Simulation summary

r2SCAN run on AsPd [P-3m1] finished: net magnetic moment μ = 0.00 μ_B/atom